Formula & Symmetry & System & Functional & Remark & Result & lab value \\
\hline
antifluorite Na2Se & Fm-3m & on the r2SCAN+rVV10 structure & G0W0 from r2SCAN & - & calculated E$_{gap}$ 4.22 eV & - \\
cubic perovskite RbCoF$_3$ & - & - & r2SCAN+D3 & the highest polar mode's & frequency of the q = 0 transverse optical mode 395 cm-1 & - \\
Ba$_2$BiInS$_5$ & Cmc2$_1$, No. 36 & structure from r2SCAN with the rVV10 vdW correction & DD-r2SCANH with spin-orbit coupling & - & calculated E$_{gap}$ 2.43 eV & band gap = 1.55 eV \\
Cu$_3$CdTi$_4$O$_{12}$ & Im$\bar{3}$, No. 204 & - & GGA-PBEsol & - & spin contribution to the Cu magnetic moment 0.53 μ_B & - \\
Fe$_4$O$_5$ & Cmcm, No. 63 & - & revPBE & - & stiffness matrix element C33 207 GPa; stiffness matrix element C44 53.7 GPa; stiffness matrix element C66 53.6 GPa & - \\
SrFe2As2 & I4/mmm & - & LAK & - & a-axis lattice constant 4.028 Å; cell parameter along the c axis 13.020 Å & a = 3.929, c = 12.317 Å (ThCr2Si2 type, single crystal, 250 K, single-crystal x-ray diffraction) \\
B33 ZrNi & - & - & HSE06+D3 & - & Debye temperature T$_D$ 289 K & Debye temperature = 270 K (CrB type) \\
weissbergite (TlSbS2) & P-1 & - & HSE06+D3 & - & heat of formation -0.38 eV per atom & - \\